{"compound": "amorphous HfO2 surface bearing 6.7 OH groups per nm²", "system": "reaction O-[C3H9Si]* + GaMe3 → O-GaMe2* + [C3H9Si]Me (GaMe3 = trimethylgallium) at a full inhibitor layer of (dimethylamino)trimethylsilane (bound by SiMe3(NMe2) + H* → SiC3H9* + C2H7N; 2.5 per nm²), lateral cell area 1.19 nm², under 10 Pa of gas", "method": "transition-state theory on r2SCAN+rVV10", "remark": "not checked against measurements; one patch of a glass that a learned potential made; with estimated vibrations", "log10 of the net rate per site in s⁻¹, ignoring competing reactions (150 °C)": -23.9, "log10 of the net rate per site in s⁻¹, ignoring competing reactions (250 °C)": -19.9, "log10 of the net rate per site in s⁻¹, ignoring competing reactions (350 °C)": -17.3}